A surface Si atom (bonded to 4 Ni and Si, and to Ga of the adsorbate; 0.2 Å above the adsorbate-free surface's top heavy atom; one of 2 alike) beside reacted GaCl3 (split into Cl2Ga (on Ni and Si) and Cl (on Si)) on clean (010) face of orthorhombic NiSi (Pnma, shortest axis b) (surface coverage 0.89 nm⁻²) was studied in r2SCAN+rVV10 (remark: the thin slab distorts; the surface is metastable, as it has a lower form; other products may be lower), where its shortest Si–Ni bond equals 2.29 Å, its largest bonded Si–Ni distance equals 2.47 Å, its bond distance R(Si–Si) equals 2.47 Å and its silicon–gallium bond distance to the adsorbate equals 2.48 Å.